First-principles data

* DyMgSn [I4/mmm, #139]: r2SCAN interband ε2 (3 eV) 14, interband ε2 (5 eV) 7.8
* Ca₆Cu₃N₅ [P4₂mc, #105]: r2SCAN bulk over shear modulus 2.27, longitudinal sound speed 5.94 km/s, transverse sound speed 3.13 km/s, mean sound speed 3.50 km/s, Debye temperature 409 K, minimum lattice thermal conductivity 1.0 W/(m K)
* Rb₂KLuI₆ [Fm3̄m, #225]: r2SCAN+rVV10 mean Bader charge (Rb) 0.91 e, mean Bader charge (K) 0.80 e, mean Bader charge (Lu) 1.93 e, mean Bader charge (I) -0.76 e
* Ru₂CrSi [Fm3̄m, #225]: r2SCAN bulk over shear modulus 1.64, longitudinal sound speed 7.32 km/s, transverse sound speed 4.24 km/s, mean sound speed 4.71 km/s, Debye temperature 601 K, minimum lattice thermal conductivity 1.6 W/(m K)
* SrHf₃As₄ [P6₃/mmc, #194]: r2SCAN interband ε2 (0.5 eV) 37, interband ε2 (0.75 eV) 36, interband ε2 (1 eV) 21, interband ε2 (1.25 eV) 13, interband ε2 (1.5 eV) 7.0, interband ε2 (2 eV) 9.7
* C₁₃H₉Cl₂N₅OS₂ [P1̄, #2]: r2SCAN+rVV10 shifted to the HSE06 gap onset of direct absorption at 1 per μm 4.06 eV, calculated onset above band gap 0.19 eV, onset of direct absorption at 10 per μm 4.44 eV, direct absorption at 589 nm 0.00 per μm, efficiency of an ideal solar cell 0.5 μm thick by direct absorption 0.0 %
* NaTl₃Cr₂O₈ [P3̄m1, #164]: r2SCAN electron effective mass 2.00 electron masses
* γ-cadmium dihydroxide: r2SCAN electron density of states mass 0.33 m_e, effective density of conduction states at 300 K 4.8e+18 per cm³, distance to the next conduction band 4.45 eV, hole mass 2.6 m_e, hole density of states mass 7.5 m_e, effective density of valence states at 300 K 5.2e+20 per cm³
* beta-Ag2Te [P21/c]: r2SCAN sunlight absorbed by an opaque piece 59 %, daylight through a 10 nm film 29 %, width of hyperbolic range 0.00 eV, mean interband ε2 from 800 to 2500 nm 4.5
* TlIn₂UI₆ [R3, #146]: r2SCAN+U other spins edge below the valence band top 0.55 eV, other spins edge above the conduction band bottom 0.38 eV
* RbSnMoF₆ [Imma, #74]: r2SCAN+U electron mass (along a) 0.77 m_e, electron mass (along c) 0.89 m_e, electron mass (along b) 1.1 m_e
* Ti₂NbPt [Ama2, #40]: r2SCAN log moment slope with log volume 2.01, hydrostatic bulk modulus 186 GPa